* Ga₂GeO₄F₂ in Pnma, orthorhombic: HSE06 computed energy gap 5.06 eV
* Mg₂ZrO₄ in P4₁22, tetragonal: HSE06 computed energy gap 6.31 eV